Within PET-OMat-S (machine-learned potential), SbAlNAs (space group P3m1) is found to have a shear modulus (Hill average) of 14.53 GPa, a Young's modulus (Hill average) of 40.55 GPa, an elastic constant C11 of 105.0 GPa, an elastic constant C12 of 73.40 GPa, an elastic constant C13 of 38.89 GPa and an elastic constant C33 of 85.92 GPa.
VTi3Si2Ge2 (space group Pm) was studied in PET-OMAD-S (machine-learned potential), where its shear modulus (Hill average) equals 82.03 GPa, its Young's modulus (Hill average) equals 207.0 GPa, its Poisson's ratio (Hill average) equals 0.262, its longitudinal speed of sound in a polycrystal equals 6.723 km/s, its transverse speed of sound in a polycrystal equals 3.819 km/s and its elastic Debye temperature equals 517.0 K.